Simulation summary

Ba2AuCu [#160] was studied in DFT (PBEsol), where its density of states within about 0.2 eV of the Fermi level equals 0.669 states/eV per atom, its mean Fermi velocity equals 3.529 10⁵ m/s, its shear modulus (Hill average) equals 8.26 GPa, its Young's modulus (Hill average) equals 21.71 GPa, its elastic constant C11 equals 47.72 GPa and its elastic constant C12 equals 21.96 GPa. Within r²SCAN+rVV10, an ultrathin sheet of CrAlSe3 [#36] (2 ML) is found to have an ionization potential of 6.08 eV. Within DFT (PBEsol), CoNiCu3 [#8] is found to have a theoretical band gap of 0.00 eV. Hf5TiCuTe2 [#38] was studied in r²SCAN+SOC, where its density of states within about 0.4 eV of the Fermi level equals 0.571 states/eV per atom. A neutral Xe interstitial in Li2Cu2TeO6 [C2/m] (33-atom cell, from the pure elements) was studied in r2SCAN meta-GGA, where its formation energy equals 6.78 eV. Within DFT-LDA, neutral antisite gallium on the aluminum sublattice (next to 1 As and 3 Sb) in ordered Ga0.5Al0.5As0.25Sb0.75 [#1] (32 atoms per supercell, pure elements as reference) (remark: doubtful: it includes the strain energy of another functional's geometry) is found to have a formation energy of 0.10 eV. Within HSE06 hybrid DFT, the (11-20) surface of MgSn4Te5 [R-3m] (6.6 Å film) is found to have an ionization potential of 4.71 eV. Within rVV10, an ultrathin sheet of ordered MoSSe0.5Te0.5 [#6] (3 ML) (remark: doubtful) is found to have an electron affinity of 3.96 eV. Within HSE06+D3(BJ), neutral antisite tellurium on the selenium sublattice (site 2 of 2) in PtSeTe [#12] (36 atoms per supercell, pure elements as reference) (remark: doubtful: it includes the strain energy of another functional's geometry) is found to have a formation energy of -0.20 eV. Within DFT (PBEsol), the (10-10) face of Be3ZnCd2Se3Te3 [#157] (12.2 Å thin film) is found to have a mean distance to the nearest neighbour of 2.335 Å, a distance between the film's outermost nuclei of 10.47 Å and a shortest distance between two atoms of 2.137 Å. A sulfur-for-arsenic substitution in MgSnPAs [#24] (1-in-8 replacement) was studied in HSE06 hybrid DFT, where its theoretical widest gap near the Fermi level equals 1.236 eV and its theoretical gap between filled and empty levels equals 0.000 eV. ordered CdSe0.2Te0.8 [#119] was studied in r2SCAN meta-GGA, where its lattice constant a equals 4.586 Å and its lattice constant c equals 32.23 Å.